Computed values

crystal; symmetry; theory; result
SnHf3Se8; P-3m1, #164; optB88-vdW; "electronic density of states near the Fermi level (within about 0.4 eV) 0.216 states/eV per atom; alloy formation enthalpy from the P-3m1 parent compounds SnSe2 and HfSe2 37.36 meV per atom"
V2MnGaO6; R3; DFT (LDA); "electronic density of states near the Fermi level (within about 0.4 eV) 0.484 states/eV per atom; near-E_F spin polarization 79.34 %; largest single-site spin moment (m_max) 4.061 μB"